Computed values

HISS gives N occupying the oxygen site in underdense a-InGaZnO<sub>4</sub> (ρ = 4.75 g cm⁻³) (O site, original bond lengths 1.82 Å (Ga), 2.07 Å (In), 2.17 Å (In)) (remark: a learned potential made the glass; not checked against measurements, and a related check on crystals missed; one site in one model) a reaction energy for filling the oxygen vacancy with ½N<sub>2</sub> (charge state 0 → -1, Fermi level at the CBM, negative if favorable) of 0.51 eV and a reaction energy for filling the oxygen vacancy with ½N<sub>2</sub> (charge state +2 → -1, Fermi level at the CBM, negative if favorable) of -2.26 eV.